compound; symmetry; system; functional; remark; result
rhombohedral Al1 Co1 F6(10-10) surface; R-3; 7.2 Å thick; DFT-LDA; -; maximum local spin moment 3.036 μ_B
MgZn5SSe5; Cm; neutral Zn vacancy (site 1 of 5), 36-atom cell; HSE06 hybrid DFT; doubtful; total spin moment per cell 2 μ_B